DFT results

alpha-quartz SiO2, P_Si-P_Si complex, spin magnetic moments of 1 and 0 μB in charge states +1 and 0, respectively / r²SCAN (remark: one charge is never the lowest (negative U); one vibration describes it poorly; such values missed their lab check) / Huang-Rhys parameter for charge state +1, from the relaxed geometry of charge state 0: 51 / effective vibrational quantum ħΩ at charge +1 along the generalized coordinate Q between charge states +1 and 0: 33 meV / Huang-Rhys parameter for charge state 0, from the relaxed geometry of charge state +1: 72 / effective vibrational quantum ħΩ at charge 0 along the generalized coordinate Q between charge states +1 and 0: 29 meV / PL FWHM (0 K, electron capture, initial charge +1): 0.75 eV / emission FWHM at 0 K for hole capture in charge state 0: 0.62 eV